Simulation summary

According to rev-vdW-DF2, AuCl3 (P21/c) (+0.5% biaxial strain in the (001) plane) has a strain energy of -0.041 meV per atom and an average in-plane stress (tensile positive) of 0.072 GPa.